DFT results

PET-OMat-S (machine-learned potential) predicts that Co2Ge (dicobalt germanide) (#62) (-2.25% uniaxial strain parallel to [100]) has an energy difference ΔE with respect to the unstrained lattice of 4.271 meV atom⁻¹ and a uniaxial stress (tension positive) of -5.435 GPa.

PBEsol gives FeCo2Pt (#12) (lattice parameters set to FeCo2Ni values) a density of electronic states g(E) within roughly 0.2 eV on either side of the Fermi level of 1.161 states/eV per atom, a Fermi velocity averaged over the Fermi surface of 2.765 10⁵ m/s, a spin polarisation in the vicinity of the Fermi level of -59.35 % and a maximum atom-resolved spin moment of 2.491 μB.

MACE-MPA-0 (machine-learned potential) predicts that PtP2 (platinum diphosphide) (#205) (lattice parameters set to PtAs2 values) has a bulk modulus B of 70 GPa.

PBEsol predicts that C15 ZrMn2 (Fd-3m) has a density of electronic states g(E) within roughly 0.2 eV on either side of the Fermi level of 1.093 states/eV per atom, a spin polarisation in the vicinity of the Fermi level of 35.83 %, a G_VRH of 48.47 GPa, an aggregate Young's modulus Y (VRH) of 134.6 GPa, a C11 of 269.3 GPa and a C12 of 165.5 GPa.

PET-MAD-S 1.6 (machine-learned potential) gives PbGeSi6 (#156) a lowest zone-center optical phonon frequency (negative if imaginary) of 45.30 cm⁻¹.

r2SCAN predicts that a freestanding sheet of ordered SnS1.25Te0.5Se0.25 (remark: doubtful) has a work function of 5.28 eV.

PBEsol predicts that ordered Hf0.25Ti0.75O2 (#71) (+1.5% axial strain along [010] at fixed cross-section) has a computed band gap of 1.87 eV.

rev-vdW-DF2 gives GeSb2SeTe3 (#160) an atomic volume of 28.9 Å^3/atom.

PBE predicts that FeCo2Ni (#99) has a formation energy per atom of -0.01 eV atom⁻¹.

r2SCAN predicts that HfTa2C2Si (#164) (at 5 GPa) has an atomic volume of 13.2 Å^3/atom.

LAK predicts that RuNiAl2 (P4/mmm) (+1.2% uniaxial strain along [001]) has a computed band gap of 0.00 eV.

SevenNet-0 (machine-learned potential) gives BaSnTi2O6 (#25) an atomic volume of 13.4 Å^3/atom.

rigid-ion Morse (force field) gives TiSiO4 (titanium orthosilicate) (#216) a G_VRH of 34.39 GPa, an aggregate Young's modulus Y (VRH) of 93.32 GPa, a Hill-averaged Poisson ratio of 0.357, a polycrystalline longitudinal sound velocity of 8.934 km s⁻¹, a transverse elastic wave velocity in the polycrystal of 4.216 km s⁻¹ and a Debye temperature from elastic constants of 520.2 K.

PBEsol gives YInGaN3 (#12) (lattice parameters set to YInAlN3 values) a mean nearest-neighbor separation of 2.175 Å and a mean distance d_avg of the 6 nearest atoms from the Ga site of 2.250 Å.

PBEsol gives defect chalcopyrite CdGa2S4 (I-4) (+1.5% uniaxial strain along [100]) an energy difference ΔE with respect to the unstrained lattice of 0.525 meV atom⁻¹ and a uniaxial stress (tension positive) of 0.578 GPa.

rSCAN gives cubic CsPbBr3 (Pm-3m) a computed band gap of 2.14 eV.